Simulation summary

With DFT-PBE, we obtain for orthorhombic AuLaH₄ (Cmmm, no. 65) (at 4.5 GPa) a DOS near EF (about ±0.2 eV) of 0.091 states/eV per atom.